Computed values

Within scalar-relativistic PBE0, an isolated pair of neutral Be and Tc atoms (lowest electronic state found, head-on collision, by centre-of-mass energy) (remark: not checked against measurements) is found to have a distance of closest approach at 1 eV of 1.546 Å, a distance of closest approach at 3 eV of 1.428 Å, a distance of closest approach at 10 eV of 1.217 Å, a distance of closest approach at 30 eV of 0.997 Å, a distance of closest approach at 100 eV of 0.757 Å and a distance of closest approach at 300 eV of 0.543 Å.
Within scalar-relativistic CCSD(T), a free pair of neutral neon and yttrium atoms (b = 0 trajectory on the lowest electronic state found, as a function of relative translational energy) (remark: not checked against measurements; less sure, as one determinant describes the pair poorly) is found to have a distance of closest approach at 100 eV of 0.908 Å.
Within scalar-relativistic Hartree-Fock, an isolated pair of neutral Ge and Bi atoms (lowest electronic state found, head-on collision, by centre-of-mass energy) (remark: not checked against measurements) is found to have a distance of closest approach at 300 eV of 0.944 Å, a distance of closest approach at 1000 eV of 0.698 Å and a distance of closest approach at 3000 eV of 0.510 Å.
a free pair of neutral yttrium and iodine atoms (b = 0 trajectory on the lowest electronic state found, as a function of relative translational energy) was studied in scalar-relativistic PBE0 (remark: not checked against measurements), where its distance of closest approach at 1 eV equals 2.090 Å, its distance of closest approach at 3 eV equals 2.011 Å, its distance of closest approach at 10 eV equals 1.835 Å, its distance of closest approach at 30 eV equals 1.592 Å, its distance of closest approach at 100 eV equals 1.259 Å and its distance of closest approach at 300 eV equals 0.965 Å.
Within scalar-relativistic r²SCAN, a free pair of neutral copper and silver atoms (b = 0 trajectory on the lowest electronic state found, as a function of relative translational energy) (remark: not checked against measurements) is found to have a distance of closest approach at 1 eV of 1.818 Å, a distance of closest approach at 3 eV of 1.723 Å, a distance of closest approach at 10 eV of 1.549 Å, a distance of closest approach at 30 eV of 1.338 Å, a distance of closest approach at 100 eV of 1.081 Å and a distance of closest approach at 300 eV of 0.841 Å.
Within scalar-relativistic MP2, an isolated pair of neutral Fe and Ag atoms (lowest electronic state found, head-on collision, by centre-of-mass energy) (remark: not checked against measurements) is found to have a distance of closest approach at 3 eV of 1.789 Å, a distance of closest approach at 10 eV of 1.577 Å, a distance of closest approach at 100 eV of 1.052 Å, a distance of closest approach at 300 eV of 0.819 Å, a distance of closest approach at 1000 eV of 0.605 Å and a distance of closest approach at 3000 eV of 0.430 Å.
an isolated pair of neutral Mg and S atoms (lowest electronic state found, head-on collision, by centre-of-mass energy) was studied in scalar-relativistic MP2 (remark: not checked against measurements), where its distance of closest approach at 1000 eV equals 0.3881 Å and its distance of closest approach at 3000 eV equals 0.2364 Å.
Within scalar-relativistic CCSD(T), a pair of neutral Bi atoms in vacuum (b = 0 trajectory on the lowest electronic state found, as a function of relative translational energy) (remark: not checked against measurements; lacks spin-orbit coupling, which matters here) is found to have a distance of closest approach at 1 eV of 2.151 Å, a distance of closest approach at 3 eV of 2.062 Å, a distance of closest approach at 10 eV of 1.880 Å, a distance of closest approach at 30 eV of 1.646 Å, a distance of closest approach at 100 eV of 1.358 Å and a distance of closest approach at 300 eV of 1.101 Å.
Within scalar-relativistic MP2, a free pair of neutral yttrium and antimony atoms (b = 0 trajectory on the lowest electronic state found, as a function of relative translational energy) (remark: not checked against measurements; less sure, as one determinant describes the pair poorly) is found to have a distance of closest approach at 30 eV of 1.545 Å.
a free pair of neutral scandium and rubidium atoms (b = 0 trajectory on the lowest electronic state found, as a function of relative translational energy) was studied in scalar-relativistic r²SCAN (remark: not checked against measurements), where its distance of closest approach at 1 eV equals 2.355 Å, its distance of closest approach at 3 eV equals 2.063 Å, its distance of closest approach at 10 eV equals 1.723 Å, its distance of closest approach at 30 eV equals 1.411 Å, its distance of closest approach at 100 eV equals 1.080 Å and its distance of closest approach at 300 eV equals 0.814 Å.
a free pair of neutral vanadium and germanium atoms (b = 0 trajectory on the lowest electronic state found, as a function of relative translational energy) was studied in scalar-relativistic ωB97M-V (remark: not checked against measurements), where its distance of closest approach at 1000 eV equals 0.532 Å and its distance of closest approach at 3000 eV equals 0.3739 Å.
an isolated pair of neutral Sc atoms (lowest electronic state found, head-on collision, by centre-of-mass energy) was studied in scalar-relativistic LDA (remark: not checked against measurements), where its distance of closest approach at 1000 eV equals 0.4811 Å and its distance of closest approach at 3000 eV equals 0.3203 Å.
a free pair of neutral boron and manganese atoms (b = 0 trajectory on the lowest electronic state found, as a function of relative translational energy) was studied in scalar-relativistic CCSD(T) (remark: not checked against measurements; less sure, as one determinant describes the pair poorly), where its distance of closest approach at 1 eV equals 1.458 Å and its distance of closest approach at 30 eV equals 0.906 Å.
Within scalar-relativistic LDA, a free pair of neutral silicon and iron atoms (b = 0 trajectory on the lowest electronic state found, as a function of relative translational energy) (remark: not checked against measurements) is found to have a distance of closest approach at 1000 eV of 0.4485 Å and a distance of closest approach at 3000 eV of 0.2969 Å.
a free pair of neutral argon and krypton atoms (b = 0 trajectory on the lowest electronic state found, as a function of relative translational energy) was studied in scalar-relativistic Hartree-Fock (remark: the same calculation in r2SCAN missed its lab check on noble gases' repulsion below 80 eV), where its distance of closest approach at 1 eV equals 2.625 Å, its distance of closest approach at 3 eV equals 2.281 Å, its distance of closest approach at 10 eV equals 1.885 Å, its distance of closest approach at 30 eV equals 1.490 Å, its distance of closest approach at 100 eV equals 1.092 Å and its distance of closest approach at 300 eV equals 0.800 Å.
Within scalar-relativistic LDA, a pair of neutral Mo atoms in vacuum (b = 0 trajectory on the lowest electronic state found, as a function of relative translational energy) (remark: not checked against measurements) is found to have a distance of closest approach at 1000 eV of 0.669 Å and a distance of closest approach at 3000 eV of 0.4749 Å.